Simulation summary

At the r2SCAN level, Na2Nb2Se3S (P3m1) shows a lowest optical phonon at the zone centre (negative if imaginary) of 45.15 cm⁻¹.
At the PBEsol level, CrPt (#51) (remark: not the ground state; doubtful) shows a lowest optical phonon at the zone centre (negative if imaginary) of 94.71 cm⁻¹.
At the PET-OMAD-S (machine-learned potential) level, B6P5Sb (Cm) shows a lowest optical phonon at the zone centre (negative if imaginary) of 107.7 cm⁻¹.
According to PET-OMat-S (machine-learned potential), IrPtNiSi3 (#25) has a lowest optical phonon at the zone centre (negative if imaginary) of 16.08 cm⁻¹.
At the MACE-MPA-0 (machine-learned potential) level, RhCu4Al5 (#12) shows a lowest optical phonon at the zone centre (negative if imaginary) of 90.10 cm⁻¹.
At the EAM (force field) level, Zr2Co2Cu (#15) (remark: doubtful: it relaxed to a cell whose proportions differ from the given one's by over 8%) shows a lowest optical phonon at the zone centre (negative if imaginary) of 56.87 cm⁻¹.
According to LDA, VNi7 (#225) (remark: doubtful) has a lowest optical phonon at the zone centre (negative if imaginary) of 111.6 cm⁻¹.
According to MACE-MPA-0 (machine-learned potential), YNi7Al4 (Pm) has a lowest optical phonon at the zone centre (negative if imaginary) of 72.80 cm⁻¹.
At the MACE-MPA-0 (machine-learned potential) level, TaCu6Al5 (#65) shows a lowest optical phonon at the zone centre (negative if imaginary) of 14.42 cm⁻¹.
At the PBEsol level, Sr2PtO4 (#65) shows a lowest optical phonon at the zone centre (negative if imaginary) of 84.98 cm⁻¹.
At the PBEsol level, LaLuO3 (#156) (+0.75% [11-20] uniaxial strain) shows a lowest optical phonon at the zone centre (negative if imaginary) of 98.91 cm⁻¹, a mean electronic relative permittivity of 4.778 and a long-wavelength refractive index (mean over directions) of 2.186.
At the PBEsol level, Li6UO6 (#166) ((0001) plane strained biaxially by +1%) shows a lowest optical phonon at the zone centre (negative if imaginary) of 40.94 cm⁻¹, a mean electronic relative permittivity of 3.204, a long-wavelength refractive index (mean over directions) of 1.790 and a birefringence (extraordinary less ordinary index) of -0.073.
At the SevenNet-l3i5 (machine-learned potential) level, Y4CoRhPd (#10) shows a lowest optical phonon at the zone centre (negative if imaginary) of 48.59 cm⁻¹.
According to PBEsol, Cd4HgTe2Se3 (#8) (remark: doubtful: it relaxed to a cell whose proportions differ from the given one's by over 8%) has a lowest optical phonon at the zone centre (negative if imaginary) of 19.04 cm⁻¹.
According to PBEsol, MnTiCl6 (#148) has a lowest optical phonon at the zone centre (negative if imaginary) of 79.99 cm⁻¹.
According to SevenNet-l3i5 (machine-learned potential), Sc5Hf3C8 (R-3m) has a lowest optical phonon at the zone centre (negative if imaginary) of 128.1 cm⁻¹.